DFT results

clean Ge(111)-2×2 adatom surface, neutral B atom on Ge's site, cell cross-section 1.66 nm² parallel to the surface | rev-vdW-DF2//r²SCAN+rVV10 (remark: r2SCAN+rVV10 missed its lab check) | segregation energy from the sixth atomic layer to an adatom's place (negative if favourable): 1.38 eV | segregation energy from the sixth atomic layer to the top atomic layer (a site that bears an adatom) (negative if favourable): 1.09 eV | segregation energy from the sixth atomic layer to the top atomic layer (a threefold site) (negative if favourable): 0.62 eV | segregation energy from the sixth atomic layer to the second atomic layer, negative if favourable: -0.03 eV | segregation energy from the 6th to the 3rd atomic layer, negative if favorable: -0.14 eV
clean Ge(111)-2×2 adatom surface, neutral P atom on Ge's site, cell cross-section 1.66 nm² parallel to the surface | HSE06-D3(BJ)//r²SCAN+rVV10 (remark: r2SCAN+rVV10 missed its lab check) | segregation energy from the sixth atomic layer to an adatom's place (negative if favourable): 0.03 eV | segregation energy from the sixth atomic layer to the top atomic layer (a site that bears an adatom) (negative if favourable): -0.45 eV | segregation energy from the sixth atomic layer to the top atomic layer (a threefold site) (negative if favourable): -0.84 eV | segregation energy from the sixth atomic layer to the second atomic layer, negative if favourable: -0.75 eV | segregation energy from the 6th to the 3rd atomic layer, negative if favorable: -0.36 eV
clean GaN(000-1)-2×2 with Ga adatoms, neutral Be atom on Ga's site, 1.05 nm² cell | rev-vdW-DF2//r²SCAN+rVV10 (remark: r2SCAN+rVV10 missed its lab check; may include the trapping of the dopant's carrier; the polar slab has an unscreened field) | segregation energy from the sixth atomic layer to an adatom's place (negative if favourable): -1.19 eV | segregation energy from the sixth atomic layer to the second atomic layer, negative if favourable: -0.85 eV | energy change on moving the atom from the sixth to the fourth layer: -0.25 eV
clean GaN(000-1) surface with gallium adatoms in a (2×2) arrangement, neutral B atom on Ga's site, cell cross-section 1.05 nm² parallel to the surface | r²SCAN+rVV10 (remark: this method missed its lab check) | segregation energy from the sixth atomic layer to an adatom's place (negative if favourable): -0.68 eV | segregation energy from the sixth atomic layer to the second atomic layer, negative if favourable: -0.83 eV | energy change on moving the atom from the sixth to the fourth layer: -0.24 eV
H-covered GaN(0001) with a 2×2 N-adatom reconstruction, neutral C atom on N's site, cell cross-section 1.05 nm² parallel to the surface | rev-vdW-DF2//r²SCAN+rVV10 (remark: r2SCAN+rVV10 missed its lab check; includes a rearrangement of the surface; the polar slab has an unscreened field) | segregation energy from the sixth atomic layer to an adatom's place (negative if favourable): -0.61 eV
clean Si(111)-2×2 adatom surface, neutral Ga atom on Si's site, cell cross-section 1.54 nm² parallel to the surface | rev-vdW-DF2//r²SCAN+rVV10 (remark: r2SCAN+rVV10 missed its lab check; the reference has a trapped carrier, so it depends on that one's depth) | segregation energy from the sixth atomic layer to an adatom's place (negative if favourable): -1.08 eV | segregation energy from the sixth atomic layer to the top atomic layer (a site that bears an adatom) (negative if favourable): -0.64 eV | segregation energy from the sixth atomic layer to the top atomic layer (a threefold site) (negative if favourable): -0.62 eV | segregation energy from the sixth atomic layer to the second atomic layer, negative if favourable: -0.36 eV | segregation energy from the 6th to the 3rd atomic layer, negative if favorable: -0.29 eV
H-covered GaN(0001) with a 2×2 N-adatom reconstruction, neutral S atom on N's site, cell cross-section 1.05 nm² parallel to the surface | RPBE//r²SCAN+rVV10 (remark: r2SCAN+rVV10 missed its lab check; includes a rearrangement of the surface; may include the trapping of the dopant's carrier; the polar slab has an unscreened field) | segregation energy from the sixth atomic layer to an adatom's place (negative if favourable): -1.92 eV | segregation energy from the sixth atomic layer to the second atomic layer, negative if favourable: -2.77 eV
clean GaN(000-1)-2×2 with Ga adatoms, neutral In atom on Ga's site, 1.05 nm² cell | RPBE//r²SCAN+rVV10 (remark: r2SCAN+rVV10 missed its lab check) | segregation energy from the sixth atomic layer to an adatom's place (negative if favourable): -1.24 eV | segregation energy from the sixth atomic layer to the second atomic layer, negative if favourable: -1.01 eV | energy change on moving the atom from the sixth to the fourth layer: -0.05 eV
clean AlN(000-1) surface with aluminum adatoms in a (2×2) arrangement, neutral In atom on Al's site, cell cross-section 1.00 nm² parallel to the surface | r²SCAN+rVV10 (remark: this method missed its lab check) | segregation energy from the sixth atomic layer to an adatom's place (negative if favourable): -1.48 eV | segregation energy from the sixth atomic layer to the second atomic layer, negative if favourable: -1.28 eV | energy change on moving the atom from the sixth to the fourth layer: -0.04 eV
clean Si(111)-2×2 adatom surface, neutral Ge atom on Si's site, cell cross-section 1.54 nm² parallel to the surface | rev-vdW-DF2//r²SCAN+rVV10 (remark: r2SCAN+rVV10 missed its lab check) | segregation energy from the sixth atomic layer to an adatom's place (negative if favourable): -0.41 eV | segregation energy from the sixth atomic layer to the top atomic layer (a site that bears an adatom) (negative if favourable): -0.17 eV | segregation energy from the sixth atomic layer to the top atomic layer (a threefold site) (negative if favourable): -0.35 eV | segregation energy from the sixth atomic layer to the second atomic layer, negative if favourable: -0.06 eV | segregation energy from the 6th to the 3rd atomic layer, negative if favorable: -0.03 eV
clean AlN(000-1)-2×2 with Al adatoms, neutral Ga atom on Al's site, 1.00 nm² cell | HSE06-D3(BJ)//r²SCAN+rVV10 (remark: r2SCAN+rVV10 missed its lab check) | segregation energy from the sixth atomic layer to an adatom's place (negative if favourable): -0.37 eV | segregation energy from the sixth atomic layer to the second atomic layer, negative if favourable: -0.15 eV | energy change on moving the atom from the sixth to the fourth layer: 0.00 eV
clean GaN(000-1) surface with gallium adatoms in a (2×2) arrangement, neutral Zn atom on Ga's site, cell cross-section 1.05 nm² parallel to the surface | r²SCAN+rVV10 (remark: this method missed its lab check; may include the trapping of the dopant's carrier; the polar slab has an unscreened field) | segregation energy from the sixth atomic layer to an adatom's place (negative if favourable): -1.83 eV | segregation energy from the sixth atomic layer to the second atomic layer, negative if favourable: -0.97 eV | energy change on moving the atom from the sixth to the fourth layer: -0.20 eV